First-principles data

[HSE06 on r2SCAN geometries] amorphous oxide of In and Ga in the atomic ratio 2:1, In atom (bonded to 6 O; 3.23 Å from the defect) at interstitial H (charge -1; as H on metal; nearest metals Ga at 1.8 Å, In at 1.9 Å, Ga at 2.5 Å, Ga at 2.9 Å and Ga at 3.1 Å) (remark: such values missed their lab check, which had only other elements; a learned potential made the glass; usually not the lowest form at this charge): ¹¹⁵In nuclear quadrupole coupling constant (C_Q) = -191 MHz
[LAK on r2SCAN geometries] amorphous oxide of In and Ga in the atomic ratio 1:1, In atom (with a share of the trapped electrons; neighbours O at 2.09, 2.13, 2.16 and 2.33 Å; nearest metal In at 3.02 Å; 4.16 Å from the defect) at interstitial H (charge -1; as a hydroxyl; nearest metals Ga at 2.3 Å, In at 2.6 Å, In at 2.7 Å, Ga at 2.7 Å and Ga at 2.7 Å) (remark: such values missed their lab check, which had only other elements; a learned potential made the glass; metals trap two of the electrons, and in HSE06 such forms are almost never as stable as charge +1; includes a lasting rearrangement of the glass; the sign means little, as η is near 1): ¹¹⁵In nuclear quadrupole coupling constant (C_Q) = -208 MHz, ηQ = 0.97
[DFT (r2SCAN)] non-crystalline In–Ga–Zn oxide with [In]:[Ga]:[Zn] = 2:3:1, In atom (bonded to 6 O at 2.04 to 2.40 Å), quenched sample no. 3, free of defects (remark: such values missed their lab check, which had only other elements; a learned potential made the glass): ¹¹⁵In nuclear quadrupole coupling constant (C_Q) = 231 MHz, ηQ = 0.79
[DFT (r2SCAN)] a-In2O3, In atom (bonded to 5 O; to 4 O without the defect; 2.59 Å from the defect) at interstitial H (charge -1; as a hydroxyl; nearest metals In at 2.3 Å, In at 2.6 Å, In at 2.7 Å, In at 2.9 Å and In at 3.0 Å) (remark: such values missed their lab check, which had only other elements; a learned potential made the glass; metals trap two of the electrons, and in HSE06 such forms are almost never as stable as charge +1; includes a lasting rearrangement of the glass): ¹¹⁵In nuclear quadrupole coupling constant (C_Q) = -175 MHz, ηQ = 0.63
[LAK on r2SCAN geometries] amorphous In-Zn oxide (In:Zn = 2:1), In atom (bonded to 5 O; 3.12 Å from the defect) at interstitial H (charge -1; as H on metal; nearest metals Zn at 1.7 Å, In at 1.9 Å, In at 2.7 Å, In at 3.1 Å and In at 3.2 Å) (remark: such values missed their lab check, which had only other elements; a learned potential made the glass; usually not the lowest form at this charge): ¹¹⁵In nuclear quadrupole coupling constant (C_Q) = 52 MHz
[HSE06 on r2SCAN geometries] amorphous InGaZnO4 (cooled at 3 K/ps), In atom (bonded to 6 O; 3.49 Å from the defect) at an O vacancy holding one H (charge -1; as H on metal; the missing O was bonded to 3 Ga; nearest metals Ga at 1.7 Å, Ga at 2.0 Å, Ga at 2.2 Å, Ga at 3.0 Å and Zn at 3.3 Å) (remark: such values missed their lab check, which had only other elements; a learned potential made the glass; metals trap two of the electrons, and in HSE06 such forms are almost never as stable as charge +1): ¹¹⁵In nuclear quadrupole coupling constant (C_Q) = -176 MHz
[DFT (r2SCAN)] amorphous oxide of In and Ga in the atomic ratio 3:1, In atom (bonded to 6 O at 2.15 to 2.24 Å), quenched sample no. 6, free of defects (remark: such values missed their lab check, which had only other elements; a learned potential made the glass): ¹¹⁵In nuclear quadrupole coupling constant (C_Q) = 135 MHz, ηQ = 0.23
[DFT (r2SCAN)] non-crystalline In–Ga–Zn oxide with [In]:[Ga]:[Zn] = 2:1:3, In atom (bonded to 6 O at 2.11 to 2.29 Å), quenched sample no. 5, free of defects (remark: such values missed their lab check, which had only other elements; a learned potential made the glass): ¹¹⁵In nuclear quadrupole coupling constant (C_Q) = -171 MHz, ηQ = 0.77